RPBE on rescaled rev-vdW-DF2 geometries run on substitutional Cl at a top-layer Si site of the Si-terminated PtSi(011) surface, chlorine atom shifts off its nominal site on relaxing, crystal axes b < a < c (remark: the same calculation in rev-vdW-DF2 missed its lab check on pure metals; metastable, as the impurity lies lower away from the site) finished: substitution energy (Cl taken from gaseous HCl minus ½ H2, Si returned to solid Si) = 0.24 eV, segregation energy (from the like site 5.1 Å deep, negative if this site is favored) = -3.24 eV
RPBE on rescaled rev-vdW-DF2 geometries run on W in place of one Si atom 3.2 Å below the Si-terminated Mo3Si(110) surface (remark: the same calculation in rev-vdW-DF2 missed its lab check on pure metals) finished: substitution energy (W taken from solid W, Si returned to solid Si) = 2.04 eV
RPBE on rescaled rev-vdW-DF2 geometries run on Ru in place of one Mo atom in the top plane of the Mo(110) surface (remark: the same calculation in rev-vdW-DF2 missed its lab check on pure metals) finished: substitution energy (Ru taken from solid Ru, Mo returned to solid Mo) = -0.04 eV, segregation energy (from the like site 4.4 Å deep, negative if this site is favored) = -0.63 eV
RPBE on rescaled rev-vdW-DF2 geometries run on Mg in place of one Al atom 4.0 Å below the Al-terminated Al3Ti(110) surface (remark: the same calculation in rev-vdW-DF2 missed its lab check on pure metals) finished: substitution energy (Mg taken from solid Mg, Al returned to solid Al) = 1.02 eV
rev-vdW-DF2 run on IrAl(110) slab with one Si atom substituted at the Ir site 4.4 Å below its Al/Ir-terminated surface (remark: this method missed its lab check on pure metals) finished: substitution energy (Si taken from solid Si, Ir returned to solid Ir) = 2.97 eV
BEEF-vdW on rescaled rev-vdW-DF2 geometries run on Ta in place of one Sc atom 2.6 Å below the Al/Sc-terminated Al3Sc(111) surface (remark: the same calculation in rev-vdW-DF2 missed its lab check on pure metals) finished: substitution energy (Ta taken from solid Ta, Sc returned to solid Sc) = 0.69 eV, segregation energy (from the like site 4.9 Å deep, negative if this site is favored) = -0.17 eV
BEEF-vdW on rescaled rev-vdW-DF2 geometries run on O in place of one Ti atom 1.8 Å below the Si-terminated C54-TiSi2(111) surface, axes a < b < c, O relaxes off the site (remark: the same calculation in rev-vdW-DF2 missed its lab check on pure metals; the clean surface is partly reconstructed; metastable, as the impurity lies over 1 eV lower away from the site) finished: substitution energy (O taken from gaseous H2O minus H2, Ti returned to solid Ti) = 3.31 eV, segregation energy (from the like site 4.7 Å deep, negative if this site is favored) = -0.39 eV
r2SCAN+rVV10 on rescaled rev-vdW-DF2 geometries run on Cu(110) slab with a single Ni-for-Cu substitution at 3.7 Å depth (remark: the same calculation in rev-vdW-DF2 missed its lab check on pure metals) finished: substitution energy (Ni taken from ferromagnetic solid Ni, Cu returned to solid Cu) = 0.01 eV
rev-vdW-DF2 run on Sn in place of one Ni atom 1.7 Å below the Ni/Si-terminated NiSi(111) surface, axes b < a < c, Sn relaxes off the site (remark: this method missed its lab check on pure metals; metastable, as the impurity lies over 1 eV lower away from the site) finished: substitution energy (Sn taken from solid α-Sn, Ni returned to ferromagnetic solid Ni) = 2.61 eV
rev-vdW-DF2 run on Zn substituting for one Si atom at a depth of 2.7 Å in Si-terminated IrSi(011), cell edges b₀ < a₀ < c₀ (remark: this method missed its lab check on pure metals) finished: substitution energy (Zn taken from solid Zn, Si returned to solid Si) = 1.64 eV, segregation energy (from the like site 4.5 Å deep, negative if this site is favored) = -0.02 eV
rev-vdW-DF2 run on Ir(100) slab with a single Mo-for-Ir substitution at 1.8 Å depth (remark: this method missed its lab check on pure metals; the real surface reconstructs, unlike this one) finished: substitution energy (Mo taken from solid Mo, Ir returned to solid Ir) = -1.41 eV, segregation energy (from the like site 3.8 Å deep, negative if this site is favored) = -0.43 eV
rev-vdW-DF2 run on Ag in place of one Al atom 5.8 Å below the Al-terminated RuAl(100) surface (remark: this method missed its lab check on pure metals) finished: substitution energy (Ag taken from solid Ag, Al returned to solid Al) = 3.37 eV